Simulation summary

According to ωB97M-V//ωB97X-D3(BJ), the gas-phase silylation Cu(iPr-amd) + SiH4 → Cu(SiH3) + HiPr-amd (HiPr-amd: N,N'-diisopropylacetamidine, iPr-amd: N,N'-diisopropylacetamidinate) (remark: not checked against measurements) has a Δ_rG(100 °C, 1 bar) of -17.9 kJ/mol, a Δ_rG(200 °C, 1 bar) of -21.6 kJ/mol, a Δ_rG(300 °C, 1 bar) of -25.3 kJ/mol and a Δ_rG(400 °C, 1 bar) of -29.0 kJ/mol.
According to r2SCAN, an O atom (bonded to 1 Ga and 3 Zn; to 1 Ga and 2 Zn without the defect; 3.26 Å from the defect) at an O vacancy holding one H (charge -1; as H on metal; the missing O was bonded to 4 Zn; nearest metals Zn at 1.6 Å, Zn at 1.8 Å, Zn at 2.1 Å, Zn at 2.3 Å and Zn at 3.1 Å) in Ga-Zn-O in the amorphous phase (Ga:Zn at. ratio 1:5) (remark: such values missed their lab check; a learned potential made the glass; it may ionize in a larger cell; metals trap two of the electrons, and in HSE06 such forms are almost never as stable as charge +1; the sign means little, as η is near 1) has a nuclear quadrupole coupling constant C_Q of ¹⁷O of -2.27 MHz and an electric-field-gradient (EFG) asymmetry η of 0.90.
According to r2SCAN+rVV10, the reaction Si-O + H2 → Si-H + H-O of one molecule with one Si-O bond in amorphous Si4O5N2 network (transition state for one representative 1.65 Å bond, attacked Si coordinated to 2 O and 2 N, leaving O coordinated to 2 Si at 139° to that bond) (remark: a learned potential made the glass; the highest of 2 saddles) has an imaginary wavenumber ν̃‡ with the spectator glass atoms fixed of 488 1/cm, a distance between the attacked Si and the leaving O of 1.89 Å, a separation between the Si under attack and the incoming molecule's attacking H of 1.66 Å, a distance of the transferred hydrogen from the incoming molecule's attacking hydrogen of 1.26 Å and a distance between the leaving O and the transferred H of 1.07 Å.
According to ωB97X-D3(BJ), the TaCl5 + PH3 → Ta(PH2)Cl4 + HCl TS (protolysis, gas phase) (on the singlet potential energy surface) has a breaking Ta–Cl bond length of 2.71 Å, a Mayer bond order for the Ta-Cl bond being cleaved of 0.47, a breaking H–P bond length of 1.83 Å, a Mayer bond order for the H-P bond being cleaved of 0.33, an incipient Ta–P bond distance of 2.58 Å and a Mayer bond order (MBO) of the Ta–P bond being formed of 0.87.